Simulation summary

SevenNet-l3i5 (machine-learned potential) run on NaSrTa₂O₆ (Cmmm), neutral point defect V_O (site 1 of 3), 30-atom supercell, elemental reference states finished: formation enthalpy = 6.01 eV